Simulation summary

Formula	System	Functional	Remark	Result
reaction hfac* + O* → CF3C(O)CC(CF3)O* + OH* on Cu(111)	hfac: hexafluoroacetylacetonate	rev-vdW-DF2	not checked against measurements	reaction energy relative to isolated adsorbed species, without coadsorbate interactions -0.19 eV
decomposition of adsorbed Al(CH₃CH(CH₂)CH₃)3Cl to adsorbed Al(CH₃CH(CH₂)CH₃)3 and adsorbed Cl on γ-TiAl(110) with Al termination	-	rev-vdW-DF2	this method puts whole depositions too far uphill	reaction energy relative to isolated adsorbed species, without coadsorbate interactions 0.20 eV
Mo(110) whose terrace holds 0.9 Cl atoms per nm²	etch step *MoCl2 + *Cl → MoCl3(g) (the Mo is an adatom, and takes Cl from the terrace), 1.12 nm^2 surface supercell	RPBE//r2SCAN+rVV10	not checked against measurements; other bonds change too	E_rxn to the adsorbed product state 0.36 eV
elementary step *SiH₃F → *SiH₂F + *H on tetragonal-phase MoSi₂(110) with mixed Mo/Si termination	-	optB88-vdW//rev-vdW-DF2	not checked against measurements	reaction energy relative to isolated adsorbed species, without coadsorbate interactions -0.07 eV
fluorine-terminated m-ZrO₂(1̄11) with a F surface density of 18.0 nm⁻²	ligand transfer F* + GaCl3 → Cl* + GaFCl2, which hands Cl to a top Zr atom (originally bonded to 5 F and 3 O), 1.33 nm^2 surface supercell	rev-vdW-DF2//r2SCAN+rVV10	not checked against measurements; other bonds change too; the starting site has a lower form; the surface is metastable, as it has a lower form	ΔE (separated reactants → separated products) 0.74 eV; E(adsorbed products) − E(separated reactants) -0.23 eV; desorption energy (E_des) of the gas-phase product 0.97 eV
pristine Ru(0001)	reaction [C2H3O2]* + MoCl5 → Cl* + [C2H3O2]MoCl4* at a full inhibitor layer of acetic acid (bound by AcOH → C2H3O2* + ½ H2; 7.6 per nm²), less one molecule per cell,, simulation cell cross-section 1.57 nm²	optB88-vdW//r2SCAN+rVV10	not checked against measurements	reaction energy with the products still adsorbed, referenced to the separated reactants -2.03 eV
formation of acac_ads and H_ads from Hacac_ads on the Co(0001) slab	Hacac: acetylacetone (enol), acac: acetylacetonate	r2SCAN+rVV10//rev-vdW-DF2	not checked against measurements	reaction energy relative to isolated adsorbed species, without coadsorbate interactions -0.98 eV
mono-H-terminated Si(111), one H per top-layer Si	etch step F2(g) → F (on a further H) + F (on a further Si), with the surface's Si-H parted, which frees HF (the first reaction of F2 near the Si-Si back bond of (*Si)SiF3; once the site has reacted with 2 HF), 1.15 nm^2 surface supercell	rev-vdW-DF2//r2SCAN+rVV10	not checked against measurements	reaction energy from the separated reactants to the product -6.62 eV
the reaction NH* → H* + N* on N/Ti-terminated TiN(100)	-	optB88-vdW//rev-vdW-DF2	not checked against measurements	reaction energy relative to isolated adsorbed species, without coadsorbate interactions 1.55 eV
the reaction CH3N(C)CH2CN(CH3)CH3* → CH3N(C)CH2CN(CH2)CH3* + H* on Ni(111)	-	rev-vdW-DF2	not checked against measurements	reaction energy relative to isolated adsorbed species, without coadsorbate interactions -0.09 eV
clean NiSi(010) (Pnma setting, b the shortest axis)	etch step CCl4(g) → CCl2 (on 2 Ni) + 2 Cl (each on 1 Si), where the CCl2 is held only through its Cl, with no bond from its C to the surface (CCl4 breaking its C-Cl bond), 1.13 nm^2 surface supercell	rev-vdW-DF2//r2SCAN+rVV10	not checked against measurements; a far lower form of the product probably exists; a structure isn't fully relaxed; the surface is metastable, as it has a lower form	reaction energy from the separated reactants to the product -1.96 eV
W(110) whose terrace holds 0.9 F atoms per nm²	etch step *WF3 + *F → WF4(g) (the W is an adatom, and takes F from the terrace), 1.13 nm^2 surface supercell	RPBE//r2SCAN+rVV10	not checked against measurements; a structure isn't fully relaxed	ΔE to the separated products 3.41 eV; desorption energy (E_des) of the gas-phase product 3.13 eV
reaction Hf(N(CH3)2)(NH2)* → Hf(HN(CH3)2)(NH)* on Hf/N-terminated HfN(100)	-	rev-vdW-DF2	this method puts whole depositions too far uphill; the program warned about an electronic state	reaction energy relative to isolated adsorbed species, without coadsorbate interactions 1.18 eV
the reaction Co(CH2CHCH2)(CO)2* → Co(CH2CHCH2)(CO)* + CO* on Al/Co-terminated CoAl(110)	-	RPBE//rev-vdW-DF2	this method puts whole depositions too far uphill	reaction energy relative to isolated adsorbed species, without coadsorbate interactions -0.04 eV
Si₀.₅Ge₀.₅(100)-(2×1) with its dimer atoms each bearing one H	etch step H(g) → H (on its neighbour Si), with the surface's Ge-Si parted (the first reaction of H• near the Ge-Si dimer bond of (*Si)2(*SiH)GeH), initial bond lengths at one Si site: Si–H 1.49 Å, Si–Ge 2.38, 2.39, 2.44 Å, cell area 1.22 nm²	HSE06-D3(BJ)//r2SCAN+rVV10 with a CCSD(T) cluster correction	not checked against measurements; one random arrangement of the alloy	reaction energy from the separated reactants to the product -1.12 eV
bond scission in Mo(NH)Br₄* to give MoBr₄* and NH* on a β-Mo₂N(001) slab terminated by Mo and N atoms	-	r2SCAN+rVV10//rev-vdW-DF2	this method puts whole depositions too far uphill; may include the slab's own magnetism	reaction energy relative to isolated adsorbed species, without coadsorbate interactions -0.96 eV
elementary step cyclo[CCCH₂CHCHCCHCH]* → cyclo[CCCH₂CHCCCHCH]* + H* on the Al/Ir-terminated IrAl(110) surface	-	optB88-vdW//rev-vdW-DF2	not checked against measurements	reaction energy relative to isolated adsorbed species, without coadsorbate interactions -0.20 eV
α-cristobalite SiO2(101) with 4.9 single silanols per nm²	reaction O-SiH3* + NH2 → O-SiH2* + NH3 (hydrogen abstraction by a radical; following O-H* + SiH3(NiPr2) → O-SiH3* + HNiPr2; the grafted Si is bonded to one O of the surface), 1.63 nm² cell	rev-vdW-DF2//r2SCAN+rVV10	not checked against measurements	reaction energy with reactants and products at infinite separation -0.87 eV; energy change on going from infinitely separated reactants to surface-bound products, before any desorb -1.44 eV; desorption energy E_des of the gaseous product 0.57 eV
a-Si₃N₄ with an areal density of 4.3 per nm² for NH₂ and 4.3 per nm² for NH	reaction N-H* + HfCp2Cl2 → N-Hf(C5H5)2Cl* + HCl (HfCp2Cl2 = dichlorobis(cyclopentadienyl)hafnium) at a full inhibitor layer of acetic acid (bound by AcOH + NH2* → C2H3O2* + NH3; 4.3 per nm²), simulation cell cross-section 1.16 nm²	optB88-vdW//r2SCAN+rVV10	not checked against measurements; a spectator ligand has slipped on or left its metal; its edge-sharing tetrahedra may be unusually reactive; one patch of a glass that a learned potential made; the slab has a lower form	reaction energy with the products still adsorbed, referenced to the separated reactants 2.32 eV
SiCl₃* → SiCl₂* + Cl* on the Si-terminated C54-TiSi₂(111) surface	-	rev-vdW-DF2	not checked against measurements	reaction energy relative to isolated adsorbed species, without coadsorbate interactions 0.08 eV
elementary step PF₂* → PF* + F* on the Si-terminated (011) surface of MnP-type RhSi (axes b < a < c)	-	rev-vdW-DF2	not checked against measurements	reaction energy relative to isolated adsorbed species, without coadsorbate interactions -1.08 eV
amorphous-phase HfO₂	reaction Hf-O + NH3 → Hf-NH2 + H-O of one molecule with one Hf-O bond, at one representative 2.2 Å Hf–O bond, attacked Hf coordinated by 6 O, leaving O by 4 Hf at 99°, 102° and 105° to that bond	r2SCAN on r2SCAN+rVV10 geometries	the same calculation in r2SCAN+rVV10 missed its lab check on reaction energies; a learned potential made the glass; other bonds change too; the search is unsure in glasses with a metal; the attacked bond doesn't fully break	energy change on reaction, starting from the free gas and the gas-free glass (negative when favoured) 2.27 eV
elementary step CH₃NC(CH₃)NC* + O* → CH₂NC(CH₃)NC* + OH* on Ir(111)	-	r2SCAN+rVV10//rev-vdW-DF2	not checked against measurements	reaction energy relative to isolated adsorbed species, without coadsorbate interactions -0.19 eV
amorphous WO₃ with 4.1 OH/nm² (model of the native oxide on W)	reaction O-H* + Ru(EtCp)(NC4H4) → O-Ru(EtCp)* + pyrrole (Ru(EtCp)(NC4H4) = (ethylcyclopentadienyl)(pyrrolyl)ruthenium), simulation cell cross-section 1.46 nm²	optB88-vdW//r2SCAN+rVV10	not checked against measurements; one patch of a glass that a learned potential made	reaction energy with the products still adsorbed, referenced to the separated reactants -1.40 eV; reaction energy between isolated reactants and isolated products -0.49 eV; product desorption energy 0.92 eV